## orthorhombic ZrPbO3, substitutional vanadium on the lead site, at the 4h position with 8 O nearest neighbours, average bond length 2.73 Å
r2SCAN results
V local moment for q = +1 (PAW sphere): 1.83 μB
V local moment for q = 0 (PAW sphere): 2.58 μB
V local moment for q = -2 (PAW sphere): 2.40 μB